Computed values

With AM05, we obtain for the iron palladium silicide Fe3Pd4Si (I4/mmm, tetragonal) (remark: not the ground state) a largest spin moment on one atom of 2.929 μB.